Computed values

Compound & Symmetry & System & Functional & Remark & Apparent carrier density from the size of the mean Hall coefficient at 295 K [×10²² cm⁻³] & Hall mobility at 295 K per nm of mean free path [cm²/(V s)] \\
\hline
Cu$_{2}$SrGe$_{2}$ & I4/mmm, No. 139 & r2SCAN-relaxed structure & LAK + Boltzmann transport with a constant mean free path & the same calculation in r2SCAN missed its lab check & 9.63 & 0.499 \\
half-Heusler SnInLi & - & r2SCAN-relaxed structure & LAK + Boltzmann transport with a constant mean free path & the same calculation in r2SCAN missed its lab check; its Fermi surface is small, so slight doping could change this greatly & 0.0328 & 3.12 \\
InCa & I4/mmm, No. 139 & r2SCAN-relaxed structure & r2SCAN + Boltzmann transport with a constant mean free path & this method missed its lab check; so anisotropic that a polycrystal's value can lie far from the mean & 2.15 & 1.41 \\
CuTiGe & Pnma, No. 62 & r²SCAN geometry, b < a < c setting & r2SCAN + Boltzmann transport with a constant mean free path & this method missed its lab check & 2.81 & 1.14 \\
gold & - & r2SCAN-relaxed structure & HSE06 + Boltzmann transport with a constant mean free path & the same calculation in r2SCAN missed its lab check & 9.42 & 0.773 \\
costibite cobalt antimony sulfide & - & r2SCAN-optimized geometry with lattice parameters a < b < c & r2SCAN + Boltzmann transport with a constant mean free path & this method missed its lab check; its Fermi surface is small, so slight doping could change this greatly; it has a gap, or nearly one, in some functional, so may be no metal; the bands' parts of the mean Hall coefficient nearly cancel, so unequal scattering could change even its sign & 0.0899 & 1.30 \\
Zn$_{2}$Ca & P6$_{3}$/mmc, No. 194 & r2SCAN-relaxed structure & HSE06 + Boltzmann transport with a constant mean free path & the same calculation in r2SCAN missed its lab check & 2.80 & 1.51 \\
Sn$_{4}$Hf$_{5}$ & P6$_{3}$/mcm, No. 193 & r2SCAN-relaxed structure & LAK + Boltzmann transport with a constant mean free path & the same calculation in r2SCAN missed its lab check; so anisotropic that a polycrystal's value can lie far from the mean & 2.42 & 1.14 \\
In$_{4}$Ni$_{2}$Lu$_{5}$ & Pbam, No. 55 & after r2SCAN structural relaxation, unit cell with c < a < b & LAK + Boltzmann transport with a constant mean free path & the same calculation in r2SCAN missed its lab check; so anisotropic that a polycrystal's value can lie far from the mean & 1.41 & 2.13 \\
Rh$_{2}$LaSi$_{2}$ & I4/mmm, No. 139 & r2SCAN-relaxed structure & r2SCAN + Boltzmann transport with a constant mean free path & this method missed its lab check; the bands' parts of the mean Hall coefficient nearly cancel, so unequal scattering could change even its sign & 12.3 & 0.323 \\
Sc2Ir & Fd-3m & r2SCAN structure & HSE06 + Boltzmann transport with a constant mean free path & the same calculation in r2SCAN missed its lab check & 0.668 & 2.96 \\
Zr2PdH2 & I4/mmm & r2SCAN structure & HSE06 + Boltzmann transport with a constant mean free path & the same calculation in r2SCAN missed its lab check & 8.97 & 0.736 \\
molybdenum monoboride & I4$_{1}$/amd, No. 141 & r2SCAN-relaxed structure & LAK + Boltzmann transport with a constant mean free path & the same calculation in r2SCAN missed its lab check & 6.28 & 0.956 \\
inverse perovskite InSc$_{3}$N & - & r2SCAN-relaxed structure & PBEsol + Boltzmann transport with a constant mean free path & the same calculation in r2SCAN missed its lab check & 1.62 & 1.91 \\
GeNb$_{3}$S$_{6}$ & P6$_{3}$/mcm, No. 193 & r2SCAN-relaxed structure & HSE06 + Boltzmann transport with a constant mean free path & the same calculation in r2SCAN missed its lab check; so anisotropic that a polycrystal's value can lie far from the mean & 0.552 & 3.21 \\
Rh$_{3}$YSi$_{2}$ & Imma, No. 74 & after r2SCAN structural relaxation, unit cell with c < a < b & r2SCAN + Boltzmann transport with a constant mean free path & this method missed its lab check; so anisotropic that a polycrystal's value can lie far from the mean & 0.368 & 4.52 \\